The Cu_{Ag} defect in CaAg (Cmcm) (site fraction 1/12) was studied in DFT-r2SCAN (remark: doubtful: it includes the strain energy of another functional's geometry), where its substitution energy equals 0.49 eV. Within MACE-MPA-0 (machine-learned potential), Na substituting for Ba in Ba2MgB6O12 (R-3) (1 in 4) is found to have a substitution energy of 4.14 eV. Within DFT-PBE, the Nb_{Ta} defect in a sheet of TaWS4 (site fraction 1/6) (remark: doubtful: it includes the strain energy of another functional's geometry) is found to have a substitution energy of 0.07 eV. Within DFT-PBE, the Ta_{Zr} defect in Mg2Zr3O8 (P6_3mc) (site fraction 1/6) is found to have a substitution energy of 2.70 eV. Within PET-OMAD-S (machine-learned potential), the Al_{Ge} defect (site 2 of 5) in WGeSi (Cm) (site fraction 1/15) is found to have a substitution energy of -0.51 eV. Within r2SCAN+SOC, Si substituting for Ga (site 1 of 3) in GaAlN2 (Cm) (1 in 9) (remark: doubtful: it includes the strain energy of another functional's geometry) is found to have a substitution energy of 1.03 eV. The Fe_{Co} defect in HfCo2 (Fd-3m) (site fraction 1/16) was studied in PET-OMat-S (machine-learned potential), where its substitution energy equals 0.07 eV. The P_{Se} defect (next to 4 Zn) in Cd2Zn3Se3Te2 (Cm) (site fraction 1/9) was studied in MACE-MPA-0 (machine-learned potential), where its substitution energy equals 1.18 eV. The Sn_{Sb} defect in rosiaite (PbSb2O6) (site fraction 1/12) was studied in DFT-PBEsol, where its substitution energy equals 0.78 eV. Within PET-OMat-S (machine-learned potential), Er substituting for Ti in TiO2 (P6222) (1 in 9) is found to have a substitution energy of 1.24 eV. Within DFT-PBEsol, Ge substituting for Al in Ga2AlP2As (P3m1) (1 in 4) is found to have a substitution energy of 1.63 eV. Se substituting for As in PdAs2 (Pa-3) (1 in 16) was studied in DFT-PBE, where its substitution energy equals -0.09 eV. The Co_{Mn} defect in MnAl6 (Cmcm) (site fraction 1/4) was studied in DFT-PBEsol, where its substitution energy equals -0.36 eV. Within DFT (LDA), silicon-site vanadium (next to 3 N and 1 O) in BaSi6N8O (Cm) (site fraction 1/12) (remark: doubtful: it includes the strain energy of another functional's geometry) is found to have a substitution energy of 2.41 eV. The Ge_{Ga} defect (site 2 of 6) in Ga6As5Bi (Cm) (site fraction 1/18) was studied in DFT-PBEsol (remark: doubtful: it includes the strain energy of another functional's geometry), where its substitution energy equals 0.91 eV. Si substituting for Sb in In3AsSb2 (Cm) (under +2.25% of biaxial strain in the (001) plane, 1 in 10) was studied in DFT-PBEsol, where its substitution energy equals 1.08 eV. Lu substituting for Y in YAl2 (Fd-3m) (1 in 8) was studied in rev-vdW-DF2 (remark: doubtful: it includes the strain energy of another functional's geometry), where its substitution energy equals 0.22 eV. The Li_{Na} defect in ilmenite NaBiO3 (site fraction 1/6) was studied in MACE-MPA-0 (machine-learned potential), where its substitution energy equals -0.03 eV. Within PET-OMat-S (machine-learned potential), the P_{Si} defect (site 2 of 4) in SnGeSi (P3m1) (site fraction 1/12) is found to have a substitution energy of 0.22 eV. Within LAK, the Ga_{Sn} defect in Sn2CSi (P-4m2) (site fraction 1/16) (remark: doubtful: it includes the strain energy of another functional's geometry) is found to have a substitution energy of -0.16 eV. Within rVV10, Pb substituting for Cr in WCr2P3 (P-6m2) (1 in 8) (remark: doubtful: it includes the strain energy of another functional's geometry) is found to have a substitution energy of 5.94 eV. The Ga_{Al} defect (next to 8 Al, 2 Ti and 2 W) in TiWAl6 (C2/m) (site fraction 1/18) was studied in DFT-r2SCAN, where its substitution energy equals 0.12 eV. The Pb_{Ga} defect (site 3 of 5) in Ga5AlP4As2 (P3m1) (site fraction 1/15) was studied in DFT (LDA) (remark: doubtful), where its substitution energy equals 1.45 eV. Within DFT-PBEsol, the Al_{Sn} defect (site 8 of 10) in Sn5Ge (P1) (site fraction 1/20) is found to have a substitution energy of 0.33 eV.